| crystal | space group | case | functional | remark | substitution energy E_sub [eV] |
|---|---|---|---|---|---|
| HfNi2ZnAl4 | I4/mmm | tantalum dopant on a hafnium site, 1 in every 4 substituted | r²SCAN+SOC | doubtful: it includes the strain energy of another functional's geometry | 0.4 |